CdPdF₆ in R3̄, rhombohedral, Pd on the Cd site by r2SCAN with HSE06 band edges (remark: further charges may be stable) -> ZPL of the conduction-band-to-defect transition (initial charge state +1) 2.45 eV, d_FC (electron capture, initial charge state +1) 0.60 eV, avg. phonon energy (e⁻ capture at q = +1) 48 meV, Huang–Rhys factor S (lower bound, electron capture, q = +1) 12.4, classical electron capture barrier ΔE_b (initial charge +1) 1.43 eV, luminescence peak if a centre of charge +1 captures an electron radiatively 1.85 eV
HfSSe in P3̄m1, trigonal, randomly substituted solid solution by r2SCAN+rVV10 -> volume 23.9 Å³/atom